La3NiSi3 (Imm2), (010)-oriented surface, 10.8 Å slab | r²SCAN | average nearest-neighbour interatomic distance 2.655 angstrom | slab thickness d between the centres of the outermost atoms 8.870 angstrom | minimum distance between any two atoms 2.275 angstrom
La2O6ScY (Pm) | HSE | calculated largest spacing between adjacent energy levels near the Fermi level 5.263 eV | calculated gap between the highest occupied and lowest unoccupied levels 5.263 eV